With HSE06, we obtain for V substituting for W in a sheet of WMoS4 (1 in 6) (remark: doubtful) an ionisation energy of 6.17 eV.